Simulation summary

Within DFT (PBEsol), silicon substituting for aluminum (10-fold site) in NiAl5 (space group I4/mcm) (1 of 40 replaced) is found to have a ΔE_sub of 0.27 eV.
BaSrY2O5 (space group Cm) was studied in DFT (PBEsol), where its bulk modulus K equals 111 GPa.
RuPdZnGa (space group F-43m) was studied in r2SCAN+rVV10, where its DOS within ~0.4 eV of EF equals 0.334 states/eV per atom.
Within r2SCAN+rVV10, rhodium substituting for hafnium in monoclinic hafnium(IV) oxide (space group P21/c) (1 of 8 replaced) (remark: doubtful: it includes the strain energy of another functional's geometry) is found to have a ΔE_sub of 10.13 eV.